{"formula": "V2Al5Ge5", "sg": "Cmcm", "case": "DFT-r2SCAN optimised structure, a0 < c0 < b0", "xc": "HSE06 + Boltzmann transport with a constant mean free path", "remark": "not checked against measurements", "three-axis-averaged transverse orbital Δρ/ρ(0) at Bℓ = 100 T nm (ℓ the mean free path) [%]": 2.6, "three-axis-averaged transverse orbital Δρ/ρ(0) at Bℓ = 1000 T nm (ℓ the mean free path) [%]": 51, "longitudinal orbital MR ratio [ρ(B) − ρ(0)]/ρ(0) at Bℓ = 100 T nm, three-axis mean [%]": 0.81, "longitudinal orbital MR ratio [ρ(B) − ρ(0)]/ρ(0) at Bℓ = 1000 T nm, three-axis mean [%]": 14}
{"formula": "Si", "sg": "Fd-3m", "case": "coherent twin boundary on (111), with 2×10²⁰ free electrons per cm³", "xc": "r²SCAN", "remark": "not checked against measurements", "fault energy per unit area [mJ/m²]": 21.7}
{"formula": "Cl⁻ + CoFCl dissociation channel of isolated CoFCl2⁻", "xc": "ωB97M-V//ωB97X-D3(BJ)", "remark": "not checked against measurements", "dissociation energy at 0 K [eV]": 2.66}
{"formula": "SiF4 on clean α-Al2O3(0001)", "case": "associative (non-dissociative) adsorption at 0.73 nm⁻²", "xc": "ωB97M-V//r²SCAN+rVV10", "remark": "not checked against measurements; partly dissociated, with a bond stretched by over 18%; a bond of the surface opens", "ΔE_ads (negative means binding) [eV]": -2.25}
{"formula": "free pair of neutral nitrogen and chromium atoms", "case": "lowest potential curve found, separated-atom asymptote set to zero", "xc": "scalar-relativistic PBE0", "remark": "not checked against measurements", "interatomic potential at 0.1 Å [eV]": 12036.0, "interatomic potential at 0.125 Å [eV]": 8405.0, "interatomic potential at 0.15 Å [eV]": 6142.3, "interatomic potential at 0.2 Å [eV]": 3540.1, "interatomic potential at 0.25 Å [eV]": 2191.0, "interatomic potential at 0.3 Å [eV]": 1441.6}
{"formula": "4H-SiC", "case": "B at the C position (B_{C}), quasicubic carbon position in the 4H lattice, uncharged, 1 unpaired e⁻, defect conc. 1 x 10^20 cm^-3", "xc": "PBEsol (partly with r²SCAN force constants) + T-matrix and Boltzmann transport", "remark": "the same calculation in r2SCAN missed its lab check; leaves out scattering by the defect's spin or reorientation; rough, as its electronic state depends on the k-points; the force constants are rough; sensitive to a small gap between the defect's levels", "average defect scattering rate of 2 THz phonons from mass contrast alone [ns⁻¹]": 0.00015, "average defect scattering rate of 3 THz phonons from mass contrast alone [ns⁻¹]": 0.00075, "average defect scattering rate of 4 THz phonons from mass contrast alone [ns⁻¹]": 0.0024, "average defect scattering rate of 6 THz phonons from mass contrast alone [ns⁻¹]": 0.014, "average defect scattering rate of 8 THz phonons from mass contrast alone [ns⁻¹]": 0.061, "average defect scattering rate of 12 THz phonons from mass contrast alone [ns⁻¹]": 0.073}
{"formula": "gaseous Ta(NEt)Br3", "case": "name: tribromo(ethylimido)tantalum", "xc": "ωB97M-V without VV10//ωB97X-D3(BJ)", "dipole moment [D]": 2.08}
{"formula": "dimerized Si(100) (2×1) with one Si-H bond on every dimer atom vs. a-SiO2 with [OH] = 4.1 nm⁻²", "case": "initial uptake of tricarbonyl(trimethylenemethane)ruthenium after the inhibitor acetic acid (100 Pa; a layer with a one-molecule gap in each cell wherever it stays), p_precursor = 10 Pa", "xc": "transition-state theory on rev-vdW-DF2//r²SCAN+rVV10 (no better than guessing on published processes)", "remark": "this method missed its lab check on sticking probabilities; first steps on ideal surfaces, not a film's selectivity; one patch of a glass that a learned potential made; the limits are for a further step that takes 1 s or no time; the reference surface relaxed to a lower form; the slab has a lower form; this approach missed its lab check on selectivity; uptake on H-terminated Si is rough", "lower bound on log10 of the ratio of the uptake rate on H-terminated Si to that on SiO2 at 150 °C": -2.8, "upper bound on log10 of the ratio of the uptake rate on H-terminated Si to that on SiO2 at 150 °C": -1.3}
{"formula": "amorphous 1:2:1 indium-gallium-zinc oxide", "case": "In atom (with a share of the trapped electrons; neighbours O at 2.08, 2.17, 2.34 and 2.34 Å; nearest metal In at 2.73 Å; 3.35 Å from the defect) at an O vacancy holding one H (charge -1; as H on metal; the missing O was bonded to 1 Ga and 3 Zn; nearest metals Zn at 1.7 Å, Zn at 1.8 Å, Zn at 2.3 Å, Ga at 2.8 Å and In at 3.5 Å)", "xc": "r²SCAN", "remark": "a learned potential made the glass; metals trap two of the electrons, and in HSE06 such forms are almost never as stable as charge +1", "defect-induced increase in the s-electron population of the atom's sphere": 0.14}
{"formula": "amorphous Ta2O5 with 4.7 OH per 100 Å² of surface", "case": "reaction [C4H9S]* + Hf(NMe2)4 → NMe2* + [C4H9S]Hf(NMe2)3 (Hf(NMe2)4 = tetrakis(dimethylamido)hafnium) at a full inhibitor layer of butanethiol (bound by BuSH + OH* → C4H9S* + H2O; 3.1 per nm²), less one molecule per cell,, A = 1.27 nm² per cell", "xc": "r²SCAN+rVV10", "remark": "not checked against measurements; one patch of a glass that a learned potential made; the slab has a lower form", "energy change of reaction from isolated reactants to adsorbed products [eV]": -1.46, "energy of the separated products relative to the separated reactants [eV]": -0.27}
{"formula": "amorphous In-Ga-Zn oxide (In:Ga:Zn = 5:1:3)", "case": "O atom (neighbours Ga at 1.94 Å (which has 5 O), In at 2.07 Å (5 O), In at 2.09 Å (5 O); 2.44 Å from the defect) at interstitial H (charge -1; as H on metal; nearest metals In at 1.8 Å, In at 2.3 Å, In at 2.4 Å, Zn at 2.7 Å and In at 3.4 Å)", "xc": "HSE06 ΔSCF on r²SCAN geometries", "remark": "not checked against measurements; a learned potential made the glass; usually not the lowest form at this charge; includes a lasting rearrangement of the glass; without the cell's charged background, about 0.2 eV higher per unit of positive charge", "O 1s XPS binding energy shift vs. the mean over O atoms in the defect-free film [eV]": -0.80}
{"formula": "amorphous InGaZnO4 slab with an areal density of 6.9 OH per nm²", "case": "etch step HCl(g) → Cl (on 1 Ga) + H (on 1 O) (HCl splitting its H-Cl bond, starting over Zn and O), surface area of 1.16 nm² per cell", "xc": "ωB97M-V//r²SCAN+rVV10", "remark": "not checked against measurements; one patch of a glass that a learned potential made; the surface is metastable, as it has a lower form", "reaction energy from the separated reactants to the product [eV]": -1.10}
{"formula": "wurtzite-type AlN with scandium substituted on 33.3% of the cation sites", "case": "film orientation (0001), biaxial strain +1%, one Al32Sc16N48 SQS, switching path: uniform, via layered hexagonal", "xc": "GGA-PBEsol", "remark": "the same calculation in r2SCAN+rVV10 missed its lab check; real films switch at far lower fields", "intrinsic Ec from the steepest slope of the path (forward) [MV/cm]": 14.5, "backward intrinsic coercive field (maximum-slope estimate from the switching path) [MV/cm]": 14.4}
{"formula": "amorphous 1:1:2 indium-gallium-zinc oxide", "case": "O atom (bonded to 1 Ga and 3 Zn at 1.91 to 2.03 Å), quenched sample no. 1, free of defects", "xc": "LAK on r²SCAN geometries", "remark": "such values missed their lab check; a learned potential made the glass; the sign means little, as η is near 1", "oxygen-17 quadrupolar coupling C_Q [MHz]": 3.56}
{"formula": "amorphous In-Zn-O with In:Zn = 2:1", "case": "O atom (bonded to 3 In and 1 Zn; 3.02 Å from the defect) at interstitial H (charge +1; as a hydroxyl; nearest metals Zn at 2.4 Å, Zn at 2.5 Å, In at 2.6 Å, In at 2.7 Å and In at 2.9 Å)", "xc": "r²SCAN", "remark": "such values missed their lab check; a learned potential made the glass", "oxygen-17 quadrupolar coupling C_Q [MHz]": -2.80, "asymmetry parameter of the nuclear quadrupole interaction": 0.42}
{"formula": "free pair of neutral oxygen and sodium atoms", "case": "head-on impact, CM-frame energies, lowest electronic state obtained", "xc": "scalar-relativistic ωB97M-V", "remark": "not checked against measurements", "minimum internuclear distance at a collision energy of 1 eV [Å]": 1.418, "minimum internuclear distance at a collision energy of 3 eV [Å]": 1.336, "minimum internuclear distance at a collision energy of 10 eV [Å]": 1.169, "minimum internuclear distance at a collision energy of 30 eV [Å]": 0.906, "minimum internuclear distance at a collision energy of 100 eV [Å]": 0.648, "minimum internuclear distance at a collision energy of 300 eV [Å]": 0.465}
{"formula": "zinc-blende GaP", "sg": "F-43m", "case": "Cl migration by the interstitial mechanism, path: the lowest for long-range travel, charge +1", "xc": "GGA-PBEsol", "remark": "a rival form or path lies close; not checked against measurements", "migration volume (positive if pressure raises the barrier) [Å³]": 3.3, "strain derivative of the migration barrier for biaxial strain in the (001) plane (tensile positive), minimum over orientations [meV/%]": -44, "highest slope of migration energy vs. tensile biaxial strain in the (001) plane among hop orientations [meV/%]": 29, "smallest signed change in migration barrier per unit tensile strain over all orientations, uniaxial stress along [110] [meV/%]": -27, "(∂Em/∂ε)_max over orientations, uniaxial stress along [110], tension positive [meV/%]": 56}
{"formula": "2H-MoTe2 (P63/mmc) with a substitutional Ta_Mo density of 4.1×10²⁰ cm⁻³ (3.12% of the Mo sublattice)", "case": "bulk layered structure, periodically repeated neutral impurities, r2SCAN+rVV10 lattice of the pure host, spin-orbit coupling not included", "xc": "LAK on r²SCAN+rVV10 geometries", "remark": "the same calculation in HSE06 missed its lab check; the sampled k-points may miss some valleys", "hole optical effective mass (undoped host, same hole concentration, jellium background) [m_0]": 1.15, "unscreened intraband plasma energy ħω_p of the undoped host cell charged with an equal number of holes in jellium [eV]": 0.698}
{"formula": "gas-phase reaction Si2Cl6 → Si(SiCl3)Cl2 + Cl", "xc": "PBE0-D3(BJ)", "Si-Cl internuclear distance to the outgoing ligand in the undissociated reactant [Å]": 2.032, "total Mayer-Wiberg bond order to the leaving ligand": 0.90, "relaxed force constant of the cleaved bond, before cleavage [N/m]": 293, "q_Bader(leaving ligand) in the reactant [e]": -0.74, "electronic dissociation energy with fragments kept at their geometries in the reactant [kJ mol⁻¹]": 444}
{"formula": "gas-phase dissociation SbH(NHMe)2⁻ → SbH(NHMe)⁻ + NHMe", "xc": "ωB97M-V//ωB97X-D3(BJ)", "remark": "not checked against measurements; the ion is at best metastable", "dissociation energy at 0 K [eV]": 1.05}
{"formula": "O-doped GaAs (F-43m, 6.25% of As sites substituted, 1.4×10²¹ cm⁻³)", "case": "neutral dopants in a periodic supercell, undoped r2SCAN lattice parameters, without SOC", "xc": "HSE06 on r²SCAN geometries", "remark": "not checked against measurements", "computed undoped host band gap [eV]": 1.300}
{"formula": "zinc-blende AlAs", "sg": "F-43m", "case": "P on As's site, neutral", "xc": "PBEsol (partly with r²SCAN force constants) + T-matrix", "remark": "not checked against measurements", "resonance frequency for phonon scattering [THz]": 4.1}
{"formula": "Ni diffusion along the Σ5 (210)[001] symmetric tilt grain boundary in fcc Cu", "xc": "r²SCAN", "remark": "this method missed its lab check; may depend on the cell's width", "activation energy for migration of the Ni–vacancy pair on Cu sites along [001] [eV]": 0.49}
{"formula": "dissociation of MnCl(CO)5 into Mn(CO)5 and Cl in the gas phase", "xc": "r²SCAN-D4//ωB97X-D3(BJ)", "remark": "not checked against measurements", "bond dissociation energy D_0 [eV]": 3.05}